one oxygen atom introduced into the amorphous Cu$_{50}$Ta$_{50}$ structure, in one cell, at the highest saddle of the easiest endless path, with nearby atoms Ta 2.00, Ta 2.01, Ta 2.04, Ta 2.13 Å away | r2SCAN (remark: a learned potential made the glass; no mode is imaginary here, as the unstable one also moves the host) | oxygen vibrational wavenumber in the fixed host (lowest of three modes) 269 cm⁻¹ | frequency of the second-lowest of the three oxygen vibrational modes with the host held fixed 493 cm⁻¹ | highest of the three O vibrational frequencies with host atoms fixed 586 cm⁻¹